Computed values

Calculations on the (116) surface of Ga2AlSb3 (space group I-4m2) (ending in Ga2AlSb3 over Ga2AlSb3, from the bulk band edges) with r²SCAN+rVV10 yield an ionization potential (IP) of 4.79 eV.
Calculations on Al3BN4 (space group Cm) with DFT-r2SCAN yield a distance between the nearest boron and nitrogen atoms of 1.60 Å and a distance between the nearest aluminum and nitrogen atoms of 1.81 Å.
With CCSD(T) embedded in RPA+, we obtain for Ag<sub>i</sub> diffusion in 3C-silicon carbide (q = +1) (remark: this method missed its lab check) a ΔE<sub>m</sub> for three-dimensional migration of 1.27 eV.
Calculations on β′-MoO3 (space group P21/c) with DFT-r2SCAN yield a formation energy from the elements of -2.07 eV atom⁻¹. Experimentally, MoO3 (orthorhombic MoO3 type, Pnma) has a formation enthalpy of -180.3 kcal/mol (298 K).
Calculations on Dy<sub>Zr</sub> in Mg<sub>6</sub>O<sub>8</sub>Zr (space group Fm-3m) with r²SCAN with HSE06 band edges (remark: further charges may be stable; The perfect crystal gains by a distortion that a defect or a carrier set off in another calculation, so it is probably unstable at 0 K, and these numbers are for the undistorted form) yield a number of unpaired non-4f electrons (q = 0) of 1 and a number of unpaired non-4f electrons (q = -1) of 0.00.
With DFT-HSE06, we obtain for Mg<sub>Si</sub> in α-quartz silica (space group P3<sub>2</sub>21) (remark: the host may rearrange around Mg_Si(+1); a lower state of Mg_Si(+1) may be missing; shallow levels aren't counted) a maximum stable defect charge q of 1 e.
Calculations on Se<sub>i</sub> in Mg<sub>6</sub>S<sub>5</sub>Se (space group C2/m) with DD-RSH-CAM (remark: further charges may be stable) yield a trap level E<sub>t</sub> − E<sub>v</sub> (2+/0) of 0.76 eV, a trap depth E<sub>c</sub> − E<sub>t</sub> (2+/0) of 3.37 eV, a trap level E<sub>t</sub> − E<sub>v</sub> (0/2-) of 3.89 eV and a trap depth E<sub>c</sub> − E<sub>t</sub> (0/2-) of 0.24 eV.
Calculations on the (001) surface of Ba2Ir3PdSb4 (space group P-4m2) (ending in half a plane of Ba over Sb and, on the other side, ending in half a plane of Ba over Ir) with DFT-r2SCAN yield a mean surface energy γ of 0.94 J/m2 and a directionally averaged mean tensile surface stress f of 0.4 N/m.
Calculations on the (11-1) surface of Cu2ZnSnSeS3 (space group P1) (ending in SnS2 over Cu, from the bulk band edges) with DFT-HSE06 yield a CBM depth below vacuum of 4.28 eV.
With r²SCAN+rVV10 with HSE06 band edges, we obtain for As<sub>S</sub> in 2H-tungsten disulfide (defect formation energy minimized over growth conditions) an E<sub>form</sub> at the VBM (q = 0) of 0.91 eV and an E<sub>form</sub> at the VBM (q = -1) of 1.00 eV.
Calculations on the cubic O<sub>8</sub>Ti<sub>3</sub>Zn<sub>2</sub>(100) surface (Zn-terminated, with TiO<sub>4</sub> beneath, from the bulk band edges) with DFT-r2SCAN yield a CBM depth below vacuum of 4.11 eV.
With r²SCAN with HSE06 band edges, we obtain for Va<sub>Zr</sub> in BiCoZr (space group F-43m) (defect formation energy minimized over growth conditions) (remark: further charges may be stable) a defect formation enthalpy with the Fermi energy at midgap of 1.88 eV.